DFT results

1. Ti2CoNiIr2Al2 (space group P-4m2, tetragonal): DFT-r2SCAN Ti-3d N(EF) per eV per Ti atom 0.59, Co-3d N(EF) per eV per Co atom 0.29, Ni-3d N(EF) per eV per Ni atom 0.80, Ir-5d N(EF) per eV per Ir atom 0.29, Al-3p N(EF) per eV per Al atom 0.24
2. SrLaCuAlO5 (space group Pbcm, orthorhombic): DFT-r2SCAN hole effective mass along [010] 0.30 m_0, mh* (∥ c) 0.55 m_0
3. Li3Ni2OsO6 (space group C2/m, monoclinic): r2SCAN+U C44 48.2 GPa, C55 50.4 GPa, C66 84.0 GPa, C15 16.3 GPa, C25 -13.8 GPa, C35 1.0 GPa
4. K2Cu5(OH)4Cl8·2H2O (space group Pc, monoclinic): r2SCAN+U ΔHf -1.12 eV per atom
5. Ba2CeNiO5 (space group Cmc21, orthorhombic): r2SCAN+U net magnetic moment μ 0.00 μB/atom
6. Ca2Au3Ga4Sb (space group P-4m2): DFT-r2SCAN 5d orbital population per Au atom (occupied states) 9.6, occupied Au 5d band centre relative to EF -5.24 eV, 4s orbital population per Ga atom (occupied states) 1.4, occupied Ga 4s band centre relative to EF -6.40 eV, 4p orbital population per Ga atom (occupied states) 2.5, occupied Ga 4p band centre relative to EF -3.34 eV
7. InGaBi (space group P21/m): r2SCAN+rVV10 ΔHf 0.06 eV per atom
8. Sc4TeSe2 (space group Cmcm, orthorhombic): DFT-r2SCAN avg. Bader vol. (Sc) 14.2 Å^3, avg. Bader vol. (Te) 39.5 Å^3, avg. Bader vol. (Se) 29.7 Å^3
9. Sc(NO3)2(OH)·3H2O (space group P-1, triclinic): r2SCAN+rVV10 3d orbital population per Sc atom (occupied states) 1.1, band center ε_3d − E_VBM of occupied Sc states -2.75 eV, 2p orbital population per N atom (occupied states) 1.8, band center ε_2p − E_VBM of occupied N states -7.44 eV, 1s orbital population per H atom (occupied states) 0.3, band center ε_1s − E_VBM of occupied H states -6.62 eV
10. Ca3Cu2Zn2As4 (space group P-3m1, trigonal): DFT-r2SCAN 4p orbital population per As atom (occupied states) 4.8, band center ε_4p − E_VBM of occupied As states -3.51 eV
11. LaMgRh2 (space group P4/mmm, tetragonal): DFT-r2SCAN La-5d N(EF) per eV per La atom 0.27, La-4f N(EF) per eV per La atom 0.022, Rh-4d N(EF) per eV per Rh atom 0.28
12. Ca4N2Se (space group Cmcm): DFT-r2SCAN ΔHf -1.32 eV per atom
13. TaRh5Ga4 (space group P4/mmm, tetragonal): DFT-r2SCAN absorptive part of the interband relative permittivity at 0.5 eV 37, absorptive part of the interband relative permittivity at 0.75 eV 27, absorptive part of the interband relative permittivity at 1 eV 26, absorptive part of the interband relative permittivity at 1.25 eV 29, absorptive part of the interband relative permittivity at 1.5 eV 27, absorptive part of the interband relative permittivity at 2 eV 18
14. LaSb2P (space group Pm, monoclinic): r2SCAN+rVV10 NN Sb–P separation 2.50 Å, shortest Sb–Sb bond length 2.90 Å, NN La–P separation 3.08 Å
15. NpI2Br (space group C2/m): r2SCAN+rVV10 in-plane conduction-band effective mass 7.4 m_0, electron effective mass mn* (density of states) 7.3 m_0, effective density of states in the conduction band at room temperature 5e+20 cm^-3, separation between the lowest conduction band and the next one of the same spin 0.00 eV, opposite-spin CB edge relative to the overall CB minimum 0.64 eV, hole effective mass mh* 1.5 m_0
16. CsTlY2S4 (space group P-6m2, hexagonal): r2SCAN+rVV10 splitting of the top two valence bands 0.53 eV